First-principles data

With HSE06, we obtain for weberite-type NbLa3O7 in No. 62 a calculated Eg of 4.48 eV. Experiment gives NbLa3O7 (phase not stated) a band gap of 3.9 eV (powder). Calculations on Mo3MgF20 in No. 2 with r2SCAN+U+rVV10 yield a calculated Eg of 2.57 eV. Calculations on tellurium disulfide (TeS2) in No. 164 with HSE06 yield a calculated Eg of 0.61 eV. Calculations on BaWO4 in P21/c with HSE06 yield a calculated Eg of 5.16 eV. With HSE06, we obtain for MnNi2O3 in No. 225 a calculated Eg of 2.39 eV. Calculations on CdBa2O3 in No. 44 with r2SCAN+rVV10 yield a calculated Eg of 1.46 eV. With HSE06, we obtain for GaIn2Zn3As3Te3 in No. 25 a calculated Eg of 1.24 eV. Calculations on KNa2Cu2AgP2 in C2/m with DD-r2SCANH with spin-orbit coupling yield a calculated Eg of 1.19 eV. With r2SCAN+rVV10, we obtain for As12SeS8 in No. 8 a calculated Eg of 1.91 eV. Calculations on SnGeTe2 in R3m with r2SCAN yield a calculated Eg of 0.50 eV. With HSE06, we obtain for Ga3InS5 in No. 1 a calculated Eg of 3.10 eV. Calculations on AlZn2CuTe4 in No. 121 with DD-r2SCANH with spin-orbit coupling yield a calculated Eg of 2.15 eV.